[r2SCAN with HSE06 band edges] La2Zr2O7 (lanthanum zirconate) in C2/m, O vacancy, multiplicity 2, Wyckoff letter c, fractional position 0, 0, 0.5: ZPL for capture of a valence-band hole (initial charge state +1) = 3.28 eV, Franck–Condon shift for hole capture at charge +1 = 1.16 eV, average phonon energy for hole capture in charge state +1 = 44 meV, Huang–Rhys factor S (lower bound, hole capture, q = +1) = 26.6, classical nonradiative hole-trapping barrier (defect charge +1 before capture) = 0.96 eV, luminescence band maximum for radiative capture of a hole by the defect with charge +1 = 2.11 eV